Simulation summary

We ran DFT (r2SCAN) on Y3Ga3Si2 [Cmcm] and found that its shear modulus is 50.1 GPa, its Young's modulus is 125 GPa, its Poisson ratio is 0.25, its density is 5.30 g/cm³, its hydrostatic bulk modulus is 80.5 GPa and its universal anisotropy index is 0.51.
When C20H6F10N2O2 [P-1] is calculated with r2SCAN+rVV10, the volume is 10.7 Å³/atom.
We ran DFT (r2SCAN) on ErNiSi3 [Cmmm] and found that its plasma frequency is 4.30 eV, its rms Fermi velocity is 7.08 ×10⁵ m/s, its resistivity times mean free path is 19.9 ×10⁻¹⁶ Ω m², its lowest plasma frequency is 2.69 eV, its highest plasma frequency is 5.05 eV and its resistivity times mean free path along best axis is 15.0 ×10⁻¹⁶ Ω m².
We ran DFT (r2SCAN) on YMg2Zn4 [Immm] and found that its nearest neighbours (Zn–Zn) is 2.53 Å, its nearest neighbours (Mg–Zn) is 2.80 Å and its nearest neighbours (Y–Zn) is 3.06 Å.
When RbNa2NbBr8 [P-1] is calculated with r2SCAN+rVV10, the mean Bader charge (Rb) is 0.88 e, the mean Bader charge (Na) is 0.87 e, the mean Bader charge (Nb) is 2.17 e and the mean Bader charge (Br) is -0.60 e.
When La6ZnSe5 [C2/m] is calculated with r2SCAN+rVV10, the unscreened plasma energy of free electrons is 2.54 eV, the least unscreened plasma energy over polarisations is 2.39 eV, the lowest plasmon is 11.49 eV, the plasmonic quality −ε1/ε2 at 633 nm is 0.34, the sunlight absorbed by an opaque piece is 53 % and the daylight through a 10 nm film is 67 %.
We ran DFT (r2SCAN) on YMg6Ag6 [Immm] and found that its mean Bader basin volume (Y) is 19.7 Å³, its mean Bader basin volume (Mg) is 9.3 Å³ and its mean Bader basin volume (Ag) is 30.4 Å³.
When Ce3PdPt2TlPb2 [Amm2] is calculated with DFT (r2SCAN), the electrons per atom (filled shells, Pt 5d) is 8.9, the band centre from the Fermi level (filled shells, Pt 5d) is -3.41 eV, the electrons per atom (filled shells, Tl 6s) is 1.3, the band centre from the Fermi level (filled shells, Tl 6s) is -6.93 eV, the electrons per atom (filled shells, Tl 6p) is 2.0 and the band centre from the Fermi level (filled shells, Tl 6p) is -2.29 eV.
We ran DFT (r2SCAN) on NbPd9Cu2 [P4/mmm] and found that its shear modulus is 61.0 GPa, its Young's modulus is 165 GPa, its Poisson ratio is 0.35, its density is 11.2 g/cm³, its hydrostatic bulk modulus is 184 GPa and its universal anisotropy index is 1.0.
We ran DFT (r2SCAN) on ZrRhPdAl [I-4m2] and found that its plasma frequency is 2.05 eV, its rms Fermi velocity is 3.29 ×10⁵ m/s, its resistivity times mean free path is 42.4 ×10⁻¹⁶ Ω m², its lowest plasma frequency is 1.76 eV, its highest plasma frequency is 2.52 eV and its resistivity times mean free path along best axis is 27.6 ×10⁻¹⁶ Ω m².
When CaMg4Pt2 [P42/mnm] is calculated with DFT (r2SCAN), the resistivity times mean free path along worst axis is 16.6 ×10⁻¹⁶ Ω m².
When C12H11N5O2S [Pc] is calculated with r2SCAN with spin–orbit coupling, the valence spin splitting is 0.00 meV and the conduction spin splitting is 0.00 meV.
We ran DFT (r2SCAN) on Yb3AuIn3Ge2 [P-62m] and found that its states at the Fermi level is 0.39 per eV per atom.
When CrCuGa2 [P4/mmm] is calculated with DFT (r2SCAN), the quadrupole coupling size (Cu) is 7.78 MHz, the highest NQR line (Cu) is 4.17 MHz, the field gradient Vzz (Ga) is 5.56 ×10²¹ V/m², the field gradient's asymmetry (Ga) is 0.46, the quadrupole coupling size (Ga) is 23.0 MHz and the highest NQR line (Ga) is 11.9 MHz.
We ran r2SCAN+U on Ca2W3O8 [Cm] and found that its elastic constant (C11) is 220 GPa, its elastic constant (C12) is 73.2 GPa, its elastic constant (C13) is 104 GPa, its elastic constant (C22) is 265 GPa, its elastic constant (C23) is 104 GPa and its elastic constant (C33) is 299 GPa.
We ran r2SCAN+rVV10 on alpha-ZrNCl [Pmmn] and found that its quadrupole coupling size (N) is 0.273 MHz, its highest NQR line (N) is 0.225 MHz, its field gradient Vzz (Cl) is -3.94 ×10²¹ V/m², its field gradient's asymmetry (Cl) is 0.79, its quadrupole coupling size (Cl) is 7.78 MHz and its highest NQR line (Cl) is 4.28 MHz.
We ran DFT (r2SCAN) on Sr2HIO6 [P1] and found that its energy above hull is 19 meV/atom, its cohesive energy is 4.17 eV/atom, its density is 5.01 g/cm³ and its formation energy with spin-orbit coupling is -1.739 eV/atom.
We ran r2SCAN+U on Li2CuO2 [C2/m] and found that its field gradient Vzz (Li) is -0.113 ×10²¹ V/m², its field gradient's asymmetry (Li) is 0.14, its quadrupole coupling size (Li) is 0.109 MHz, its highest NQR line (Li) is 0.055 MHz, its field gradient Vzz (Cu) is -6.05 ×10²¹ V/m² and its field gradient's asymmetry (Cu) is 0.05.
When MgPd9Te2 [P4/mmm] is calculated with DFT (r2SCAN), the states at Fermi level with spin-orbit coupling is 0.66 per eV per atom.
When V2WCr6 [R-3] is calculated with DFT (r2SCAN), the volume is 13.2 Å³/atom.
We ran hybrid DFT (HSE06) on kyanite-type Al2GeO5 and found that its calculated band gap is 6.04 eV.
We ran DFT (r2SCAN) on HfPd9Sb2 [P4/mmm] and found that its absorption of a small sphere in water (400 to 700 nm) is 13 μm²/μm³ and its absorption of a small sphere in water (700 to 1350 nm) is 4.4 μm²/μm³.
When Rb3KAu2Sb2 [Pm] is calculated with r2SCAN+rVV10 shifted to the HSE06 gap, the calculated onset above band gap is 0.42 eV, the onset of direct absorption at 10 per μm is 2.36 eV, the direct absorption at 589 nm is 2.6 per μm and the efficiency of an ideal solar cell 0.5 μm thick by direct absorption is 21.5 %.
When Zn2GeSiN4 [I-42m] is calculated with DFT (r2SCAN), the elastic constant (C11) is 297 GPa, the elastic constant (C12) is 174 GPa, the elastic constant (C13) is 150 GPa, the elastic constant (C33) is 311 GPa, the elastic constant (C44) is 146 GPa and the elastic constant (C66) is 183 GPa.